{"formula": "MnRbP", "sg": "P4/nmm", "xc": "r2SCAN", "remark": "doubtful", "magnetic moment [μ_B/atom]": 0.78}
{"formula": "In2Ca2S5", "sg": "P-3m1", "case": "atomically thin sheet, 1 layer", "xc": "LDA", "electron effective mass [m_e]": 0.19}